Simulation summary

InGa2B2Bi5 (R3m), (0001) biaxial strain, ε = +1.2% by vdW-DF → density of electronic states g(E) within roughly 0.2 eV on either side of the Fermi level 0.185 states/eV per atom
BaTi4O9 (barium tetratitanate) (Pmmn) by r2SCAN → E_f -3.41 eV atom⁻¹
Ge3Sn2SeTe4 (Cm) by PET-OMat-S (machine-learned potential) → bulk elastic modulus 29 GPa
Ta2Nb7 (C2/m), pressure: 2 GPa by r2SCAN+rVV10 → density of electronic states g(E) within roughly 0.2 eV on either side of the Fermi level 1.349 states/eV per atom